1. α-cristobalite-type SiO$_2$(101) with a surface NH$_2$ concentration of 4.9 × 10¹⁸ m⁻², surface N atom (bonded to 3 H and Si; donating an H bond to Cl, donating an H bond to N; level with the adsorbate-free surface's top heavy atom) beside reacted HCl (split into Cl (with no bond to the surface) and H (on N)), coverage 0.61 per nm²: r2SCAN+rVV10 (remark: one of several forms of this termination; the surface is metastable, as it has a lower form; other products may be lower) distance from N to its nearest bonded H neighbour 1.02 angstrom, longest N-H bond distance 1.10 angstrom, d_N-Si 1.79 angstrom, H···N distance as donor D in D–H···N 2.21 angstrom, H···Cl distance as donor D in D–H···Cl 1.83 angstrom